First-principles data

At the r²SCAN+U+rVV10 level, RuCoCa2O6 (C2/m, no. 12) shows a ΔHf of -2.11 eV/atom. According to r²SCAN+U, AlFeF6 (Imma, no. 74) has a V/N of 15.6 A^3/atom.